First-principles data

DFT-PBE predicts that HfO<sub>2</sub> (hafnium oxide) (space group P4<sub>2</sub>/nmc, #137) has an energy difference ΔE with respect to the fluorite structure of -34.36 meV atom⁻¹. DFT-PBEsol gives cotunnite-type CaF<sub>2</sub> an energy difference ΔE with respect to the fluorite structure of 41.83 meV atom⁻¹. DFT-r2SCAN gives monoclinic ZrO2 (space group P21/c) an energy difference ΔE with respect to the fluorite structure of -55.54 meV atom⁻¹. DFT (LDA) gives ThO<sub>2</sub> (thorium oxide) (space group P4<sub>2</sub>/mnm, #136) an energy difference ΔE with respect to the fluorite structure of 283.9 meV atom⁻¹.